DFT results

We ran WC on the (001) face of BeP<sub>2</sub> (C2/c) (11.2 Å film) and found that its computed smallest direct gap is 0.770 eV.